First-principles data

r2SCAN gives HfNbCu (P4/nmm, #129) an e-ph resistivity at 300 K (I ∥ ab) of 20.77 μΩ·cm, a c-axis resistivity due to electron-phonon scattering at 300 K of 55.74 μΩ·cm, a λep of 0.687 and an electron MFP at 300 K of 3.725 nm.
optB88-vdW gives GeSe2 (C222) a density of electronic states g(E) within roughly 0.2 eV on either side of the Fermi level of 0.211 states/eV per atom and a mean Fermi velocity ⟨vF⟩ of 2.236 10⁵ m/s.
HSE06 predicts that h-BN (remark: doubtful: it includes the strain energy of another functional's geometry) has a formation energy per atom of -1.32 eV/atom. As measured, it has a formation enthalpy of -254.4 kJ/mol (hexagonal, 298 K).
LDA gives Zr3FeO (Pm-3m, #221) (with the lattice vectors of Zr3TiO) a density of electronic states g(E) within roughly 0.2 eV on either side of the Fermi level of 1.114 states/eV per atom, a spin polarization ratio near the Fermi energy of -28.23 % and a highest spin magnetic moment among all atomic sites of 2.583 Bohr magnetons.
MACE-MPA-0 (machine-learned potential) gives MgAg2SnTe4 (I-4, #82) (under uniaxial strain of +2.4% in the [100] direction, other dimensions fixed) a lowest zone-centre optic mode frequency (negative when imaginary) of 32.24 1/cm.
PBEsol predicts that InGaAlN3 (Cm, #8) has a calculated band gap of 1.25 eV.
r2SCAN gives rocksalt NaBr (at a pressure of 3 GPa) a calculated band gap of 5.41 eV. When NaBr (rock-salt, Fm-3m) at ambient pressure is measured, the band gap is 7.5 eV (approximate).
HSE06 gives LaIn3Cu4O8 (R-3m, #166) (remark: doubtful: it includes the strain energy of another functional's geometry) a mixing enthalpy with respect to R-3m LaCuO2 and R-3m InCuO2 of 51.12 meV atom⁻¹.